First-principles data

Compound  Case  Theory  Remark  Core-level Ga 2p binding-energy shift (relative to its element's mean in the defect-free film) [eV]
amorphous Ga-Zn oxide (Ga:Zn = 5:1)  Ga atom (neighbours O at 1.85, 1.89, 1.91 and 1.93 Å; nearest metal Ga at 3.05 Å; 3.97 Å from the defect) at an O vacancy (charge +2; the missing O was bonded to 3 Ga; nearest metals Ga at 1.9 Å, Ga at 2.8 Å, Ga at 2.9 Å, Ga at 3.1 Å and Ga at 3.6 Å)  LAK ΔSCF on r2SCAN geometries  not checked against measurements; a learned potential made the glass; includes a lasting rearrangement of the glass; without the cell's charged background, about 0.2 eV higher per unit of positive charge  0.69